compound	space group	case	functional	remark	result
aluminum arsenide	-	Si interstitial migration, zinc-blende, +2 charge state	RPA+ on HSE06's orbitals	At the highest saddle the closed shell isn't the lowest electronic state	3D migration barrier 1.40 eV
β-Ga2O3	C2/m	C on O's site next to Fe on Ga's site	PBE0	the host may rearrange around C_O–Fe_Ga(+5); C_O–Fe_Ga(+5) may not be converged	transition level ε(+5/+3) measured from the VBM 2.25 eV
barium zinc niobate	#164	Vac_Nb defect	r2SCAN with HSE06 band edges	-	number of unpaired electrons in the +1 charge state 0.00; number of unpaired electrons in the 0 charge state 1; number of unpaired electrons in the -1 charge state 0.00; number of unpaired electrons in the -5 charge state 0.00
lithium hypophosphite	#12	-	HSE06	-	calculated 1L band gap 6.68 eV
Cu2V2O7	P-1	(010) surface, ending in O over O and Cu2O, from the bulk band edges	HSE06	-	electron affinity (EA) 4.78 eV
CdMgTe2(010) surface	#26	terminated by CdTe over MgTe	r2SCAN+rVV10	-	outward relaxation of surface Te atoms relative to the slab center 0.23 Å; outward relaxation of surface Cd atoms relative to the slab center -0.71 Å
NaGe6As6(10-1) surface	#12	terminated by As (out of GeAs) over As, Na, Ge, Ge, Ge (out of GeAs) and As and, on the other side, terminated by As (out of GeAs) over As, Ge, Ge, Ge (out of GeAs) and As	r²SCAN	-	γ_avg 0.18 J/m²; average isotropic surface stress (positive = tensile) 0.3 N/m
Al2 Cu2 Se1 Te3	C2, #5	Er on the Cu site, growth conditions most conducive to defect formation	r2SCAN+rVV10 with HSE06 band edges	further charges may be stable	E_form (EF at midgap) 3.72 eV
Li4TeO5(1-13) surface	#2	terminated by Li4TeO5 over Li4TeO5	r²SCAN	-	filled surface-state level above Ev 1.65 eV; offset of the empty surface band minimum below the bulk CBM 0.88 eV; tensile surface stress τ averaged over in-plane directions 1.5 N/m
Cd4OS3	#31	O_i defect, defect formation energy minimized over growth conditions	r2SCAN with HSE06 band edges	-	E_f(q = +2, EF = E_VBM) 1.29 eV; E_f(q = +1, EF = E_VBM) 1.00 eV; E_f(q = 0, EF = E_VBM) 1.87 eV; E_f(q = -1, EF = E_VBM) 4.32 eV; E_f(q = -2, EF = E_VBM) 5.96 eV
carbon(0001) surface	#194	terminated by C over C and C	r2SCAN+rVV10	-	outward relaxation of surface C atoms relative to the slab center 0.00 Å
Te2SO7(100) surface	#31	terminated by O over Te, from the bulk band edges	HSE06	-	electron affinity (EA) 2.76 eV
wurtzite AlN	P63mc	vacancy of N next to interstitial H	HSE06	the atom fills the vacancy	binding energy Eb for Fermi level at the valence band maximum (positive means attraction) -0.40 eV; binding energy Eb for Fermi level in the middle of the gap (positive means attraction) 1.35 eV
MgO	Fm-3m	vacancy of Mg next to a vacancy of Mg	PBE0	-	transition level ε(-2/-3) measured from the VBM 2.42 eV
ZnBeSi2N4	I-4	Pm on Zn's site	r2SCAN with HSE06 band edges	further charges may be stable; 4f levels left out	transition level ε(+1/0) measured from the VBM 4.71 eV; transition level ε(+1/0) measured down from the CBM 0.07 eV
molybdenum	#229	-	r²SCAN	-	formation energy 0.00 eV per atom
Al2Fe3Mn(010) surface	#65	terminated by FeAl over MnFe	r²SCAN	-	work function φ 4.57 eV
MgSr2S3	#62	Mg diffusion via vacancies, ion charge: 2, path: the easiest that leads in all three directions	r2SCAN on a learned potential's paths	-	3D migration barrier 4.28 eV
CdSi0.767Sn0.233P2	#122	configurationally random alloy	r2SCAN+rVV10	-	formation energy -0.24 eV per atom
Sc3C4	P4/mnc	(001) surface, ending in C over Sc5C4	r²SCAN	-	work function φ 4.17 eV
AgBi3O10P2	#1	F_O defect, crystallographic site 1a located at 0.82, 0.35, 0.01	r2SCAN with HSE06 band edges	-	emission linewidth at 300 K for hole capture by the 0 charge state 0.68 eV
melilite-type strontium magnesium disilicate	-	-	r²SCAN	-	calculated minimum vertical gap between the valence and conduction bands 5.54 eV
ZnSr2O3	#62	Sr_i defect, defect formation energy minimized over growth conditions	r2SCAN with HSE06 band edges	further charges may be stable	E_form (EF at midgap) 4.25 eV
monoclinic hafnium dioxide	-	Si_Hf-S_O	r²SCAN	the host may rearrange around S_O–Si_Hf(+8); S_O–Si_Hf(+8) may not be converged; S_O(+8) may not be converged; a level of S_O–Si_Hf may be missing	binding energy Eb for S_O^{+8} + Si_Hf^{0} ⇌ (S_O–Si_Hf)^{+8} (positive means attraction) 3.31 eV